{"compound": "PF* on Rh(100)", "method": "rev-vdW-DF2", "shortest bond from adsorbate P to surface Rh [Å]": 2.29, "F-P bond length within the adsorbate [Å]": 1.60}